formula, symmetry, case, theory, remark, result
Pd2Sn4Sb, R-3m, -, r²SCAN, -, unit cell dimension a 4.501 Å; lattice parameter c 28.88 Å
Hf2NbCr2N5, R3m, "O substituting for N (next to 3 Hf and 3 Nb), 1 in 20", r²SCAN, -, unit cell dimension a 3.096 Å; lattice parameter c 37.92 Å; average of the 6 shortest interatomic distances from the doping site 2.341 Å; change in cell volume per atom 0.456 %
Au3Ag2In4, P3m1, -, r²SCAN, -, unit cell dimension a 4.513 Å; lattice parameter c 11.55 Å; mass per unit volume 10.32 g/cm3; average nearest-neighbor distance ⟨dNN⟩ 2.772 Å; closest atom–atom distance 2.740 Å
ZrNiCuAl, P-3m1, "Cd substituting for Al (next to 6 Ni), 1 in 8", r²SCAN, -, unit cell dimension a 4.168 Å; lattice parameter c 8.006 Å; average of the 6 shortest interatomic distances from the doping site 2.587 Å; change in cell volume per atom 1.165 %
Sn4Si3Ge5, P1, -, r²SCAN, -, unit cell dimension a 10.79 Å; unit cell dimension b 10.79 Å; lattice parameter c 11.05 Å
YInZnS3, Cmcm, "Al replacing Zn, substitution level 1/6", r²SCAN, -, unit cell dimension a 3.928 Å; unit cell dimension b 14.69 Å; lattice parameter c 10.60 Å; average of the 4 shortest interatomic distances from the doping site 2.275 Å; change in cell volume per atom 3.945 %
ordered NbW1.5Mo0.5C3, Pmm2, "P replacing C (site 4 of 6), x_P = 8.33%", r²SCAN, -, unit cell dimension a 2.875 Å; unit cell dimension b 2.987 Å; lattice parameter c 15.58 Å; average of the 6 shortest interatomic distances from the doping site 2.352 Å; change in cell volume per atom 3.498 %
SnAl4O7, Pmn2_1, -, HSE, -, unit cell dimension a 12.69 Å; unit cell dimension b 5.189 Å; lattice parameter c 5.003 Å
BaYMnS4, P2_1/m, "K replacing Ba, substitution level 1/4", GGA-PBEsol, -, unit cell dimension a 6.423 Å; unit cell dimension b 6.110 Å; lattice parameter c 8.481 Å; average of the 8 shortest interatomic distances from the doping site 3.241 Å; change in cell volume per atom -0.202 %
Hf3Pd3Zn2, P63/mcm, "In substituting for Pd, 1 in 12", r²SCAN, -, unit cell dimension a 7.901 Å; lattice parameter c 5.186 Å; average of the 11 shortest interatomic distances from the doping site 2.888 Å; change in cell volume per atom 1.218 %
CrMnNi6, P4/mmm, -, r²SCAN, -, unit cell dimension a 3.533 Å; lattice parameter c 7.084 Å
Fe4IrAl5, -, "(110) thin film, thickness t ≈ 8 Å", GGA-PBEsol, -, unit cell dimension a 4.076 Å; unit cell dimension b 14.31 Å; average nearest-neighbor distance ⟨dNN⟩ 2.475 Å; distance between the outermost atomic planes 6.563 Å
zinc-blende CdS, F-43m, "Hf replacing Cd, substitution level 1/16", r²SCAN, -, unit cell dimension a 5.904 Å; average of the 4 shortest interatomic distances from the doping site 2.447 Å; change in cell volume per atom 1.347 %
AlVO4, C2/m, "Sn replacing vanadium, substitution level 1/6", r²SCAN, -, unit cell dimension a 11.79 Å; unit cell dimension b 3.635 Å; lattice parameter c 6.404 Å; average of the 4 shortest interatomic distances from the doping site 1.984 Å; change in cell volume per atom 2.695 %
ZrSn2S2Se4, -, "As replacing Se (site 4 of 4) in a sheet, substitution level 1/12", r²SCAN, -, unit cell dimension a 3.714 Å; unit cell dimension b 20.05 Å; distance between the outermost atomic planes 3.558 Å; average of the 3 shortest interatomic distances from the doping site 2.685 Å; areal strain based on area per atom -0.269 %
MgSc4Ag5, P4/mmm, "Hf replacing Sc (site 2 of 2), substitution level 1/16", r²SCAN, -, unit cell dimension a 3.395 Å; lattice parameter c 17.01 Å; average of the 8 shortest interatomic distances from the doping site 2.906 Å; change in cell volume per atom 0.021 %
Cs2GeSe3, C2/m, "I replacing Se (site 1 of 3), substitution level 1/18", HSE, -, unit cell dimension a 14.65 Å; unit cell dimension b 7.568 Å; lattice parameter c 10.69 Å; average of the 2 shortest interatomic distances from the doping site 2.931 Å; change in cell volume per atom 2.001 %
Rb2NaInI4, P2/m, -, HSE, -, unit cell dimension a 8.716 Å; unit cell dimension b 5.023 Å; lattice parameter c 8.753 Å
SrPdAgAs2, P4/nmm, -, r²SCAN, -, unit cell dimension a 4.481 Å; lattice parameter c 10.48 Å; mass per unit volume 7.128 g/cm3; average nearest-neighbor distance ⟨dNN⟩ 2.727 Å; closest atom–atom distance 2.501 Å
ordered BeSnP0.5As1.5, C2, "Pb replacing Sn, x_Pb = 25%", HSE, -, unit cell dimension a 12.49 Å; unit cell dimension b 5.570 Å; lattice parameter c 5.568 Å; average of the 4 shortest interatomic distances from the doping site 2.656 Å; change in cell volume per atom 1.134 %
Mg2HfO4, Fd-3m, "N replacing O, x_N = 3.12%", r²SCAN, -, unit cell dimension a 8.595 Å; average of the 4 shortest interatomic distances from the doping site 2.139 Å; change in cell volume per atom 0.458 %
ordered Hf0.5Zr0.5S1.5Te0.5, P2/m, -, r²SCAN+D3(BJ), -, unit cell dimension a 6.444 Å; unit cell dimension b 3.714 Å; lattice parameter c 12.58 Å
SrPdSn3, I4mm, "Zr substituting for Sr, 1 in 5", r²SCAN, -, unit cell dimension a 4.816 Å; lattice parameter c 11.29 Å; average of the 17 shortest interatomic distances from the doping site 3.762 Å; change in cell volume per atom -0.639 %
Rb2SeBr4, I4/mmm, "S replacing Br, substitution level 1/16", HSE, -, unit cell dimension a 7.823 Å; lattice parameter c 9.183 Å; average distance from the impurity site to its closest neighbour 2.091 Å; change in cell volume per atom 0.534 %
HfFe6Ge4Si2, P6/mmm, "Zn replacing Fe, substitution level 1/18", GGA-PBEsol, doubtful, unit cell dimension a 4.924 Å; lattice parameter c 7.807 Å; average of the 10 shortest interatomic distances from the doping site 2.511 Å; change in cell volume per atom 0.720 %
ordered In0.5Al0.5BP2, Pmm2, "Zn replacing In, substitution level 1/4", r²SCAN, -, unit cell dimension a 3.473 Å; unit cell dimension b 7.034 Å; lattice parameter c 5.390 Å; average of the 4 shortest interatomic distances from the doping site 2.332 Å; change in cell volume per atom -2.276 %
SrMgAu2Ga2, P-3m1, -, r²SCAN, -, unit cell dimension a 4.451 Å; lattice parameter c 7.495 Å; mass per unit volume 8.332 g/cm3; average nearest-neighbor distance ⟨dNN⟩ 2.772 Å; closest atom–atom distance 2.571 Å
NiCu3, Pmmn, -, r²SCAN, -, unit cell dimension a 4.113 Å; unit cell dimension b 5.028 Å; lattice parameter c 4.312 Å; mass per unit volume 9.285 g/cm3; average nearest-neighbor distance ⟨dNN⟩ 2.487 Å; closest atom–atom distance 2.485 Å
CsRbMgSn, Amm2, -, HSE, -, unit cell dimension a 6.835 Å; unit cell dimension b 11.90 Å; lattice parameter c 9.094 Å
La8As3P3N, R-3m, -, r²SCAN, -, unit cell dimension a 8.507 Å; lattice parameter c 21.02 Å
Ba2Bi2S5, C2/m, -, r²SCAN, -, unit cell dimension a 14.61 Å; unit cell dimension b 5.373 Å; lattice parameter c 8.506 Å
Ti8C4NO3, R-3m, "Si replacing C (site 1 of 2), x_Si = 25%", r²SCAN, -, unit cell dimension a 6.233 Å; lattice parameter c 15.32 Å; average of the 6 shortest interatomic distances from the doping site 2.337 Å; change in cell volume per atom 8.126 %